First-principles data

ZrCd(101) (P4/nmm, #129) (8.7 Å film) was studied in HSE06, where its electron work function equals 3.6 eV.